Simulation summary

With RPBE//rev-vdW-DF2, we obtain for N₂H₄* dissociation into NH₂NH* + H* on the Ir(111) surface at an acac coverage of 3.1 nm⁻² (1.61 nm² cell, acac: acetylacetonate) (remark: the layer has a lower arrangement that the search missed; the barrier may be too high, as the path starts above the reactants' lowest state; the search may have missed a lower arrangement of the layer; any barrier to entering the layer is left out) an energy of the transition state relative to the gas-phase reactant of 1.09 eV. With RPBE//rev-vdW-DF2, we obtain for the reaction Ru(dmbd)(CO)3* → Ru(dmbd)(CO)2* + CO* on Ru(0001) precovered with 3.8 CO per nm² (1.59 nm² cell, dmbd: 2,3-dimethylbutadiene) (remark: the top lies below the separated reactants or products) an energy of the transition state relative to the gas-phase reactant of -0.42 eV. With rev-vdW-DF2, we obtain for dissociation of adsorbed SiH₃N(CH₃)₂ into SiH₂N(CH₃)₂* and H* on Si-terminated CoSi₂(111) bearing 1.3 ⁱPr-amd per nm² (1.49 nm² cell, iPr-amd: N,N'-diisopropylacetamidinate) (remark: this method missed its lab check on clean surfaces' barriers; any barrier to entering the layer is left out) an energy of the transition state relative to the gas-phase reactant of 0.21 eV. Calculations on the elementary step SiH₂Cl₂* → SiHCl₂* + H* on NbSi₂(101̄2) (Si termination) with CH₃O pre-adsorbed at 7.8 per nm² (supercell area of 1.53 nm²) with optB88-vdW//rev-vdW-DF2 (remark: the same calculation in rev-vdW-DF2 missed its lab check on clean surfaces' barriers; the saddle has no imaginary mode on a rigid slab; the surface itself rearranges; the layer rearranges into a higher form than its reference, and a lower one may exist) yield an energy of the transition state relative to the gas-phase reactant of 1.18 eV. Calculations on the step Mo((CH₃)₃CN)2(N(CH₃)₂)2* ⟶ Mo((CH₃)₃CN)2(CH₃NCH₂)(N(CH₃)₂)* + H* over Mo(110) bearing 5.7 × 10¹⁴ CH₃ cm⁻² (supercell area of 1.75 nm²) with RPBE//rev-vdW-DF2 (remark: getting through the layer probably has a higher barrier) yield an energy of the transition state relative to the gas-phase reactant of 5.44 eV. With optB88-vdW//rev-vdW-DF2, we obtain for the elementary step TiBr₄* → TiBr₃* + Br* on Al₃Ti(110) (Al termination) with CH₃ pre-adsorbed at 7.1 per nm² (supercell area of 1.4 nm²) (remark: the same calculation in rev-vdW-DF2 missed its lab check on clean surfaces' barriers; the layer has a lower arrangement that the search missed; the search may have missed a lower arrangement of the layer; the layer is metastable; getting through the layer probably has a higher barrier) an energy of the transition state relative to the gas-phase reactant of 0.85 eV. With r2SCAN+rVV10//rev-vdW-DF2, we obtain for the decomposition of SiH₃CH₃* to SiH₂CH₃* + H* over silicon-terminated tetragonal MoSi₂(112) with preadsorbed chlorine (8.1 atoms/nm²) (supercell area of 1.24 nm²) (remark: the same calculation in rev-vdW-DF2 missed its lab check on clean surfaces' barriers; the layer has a lower arrangement that the search missed; the surface itself rearranges; the layer rearranges into a higher form than its reference, and a lower one may exist; may include a further rebuilding of the surface) an energy of the transition state relative to the gas-phase reactant of 1.26 eV. Calculations on the surface reaction WOCl₄* → WCl₄* + O* on silicon-terminated tetragonal WSi₂(112) precovered with 4.8 CH₃/nm² (supercell area of 1.24 nm²) with optB88-vdW//rev-vdW-DF2 (remark: the same calculation in rev-vdW-DF2 missed its lab check on clean surfaces' barriers) yield an energy of the transition state relative to the gas-phase reactant of 0.36 eV. Calculations on the reaction SiH2I2* → SiHI2* + H* on Si-terminated MnP-type RhSi(011) (axes b < a < c) precovered with 4.4 CH2CHCH2 per nm² (supercell area of 1.58 nm²) with RPBE//rev-vdW-DF2 (remark: the barrier may be too low, as DFT didn't follow the whole path) yield an energy of the transition state relative to the gas-phase reactant of 2.48 eV. Calculations on the elementary step SiH₃Cl* → SiH₃* + Cl* on TaSi₂(101̄2) (Si termination) with N(CH₃)₂ pre-adsorbed at 3.9 per nm² (supercell area of 1.53 nm²) with r2SCAN+rVV10//rev-vdW-DF2 (remark: the same calculation in rev-vdW-DF2 missed its lab check on clean surfaces' barriers; the layer rearranges into a higher form than its reference, and a lower one may exist) yield an energy of the transition state relative to the gas-phase reactant of 0.64 eV. With RPBE//rev-vdW-DF2, we obtain for the reaction Ni(CH2CHCH2)2* → Ni(CH2CHCH2)(CH2CHCH)* + H* on Al/Ni-terminated NiAl(110) precovered with 6.4 CH3 per nm² (0.94 nm² cell) (remark: the barrier may be far too high, as the path may not begin at the reactant's lowest pose) an energy of the transition state relative to the gas-phase reactant of 2.78 eV. With RPBE//rev-vdW-DF2, we obtain for the reaction SiBr3Cl* → SiBr2Cl* + Br* on Si-terminated HfSi(210) (axes b < c < a) an energy of the transition state relative to the gas-phase reactant of 0.36 eV.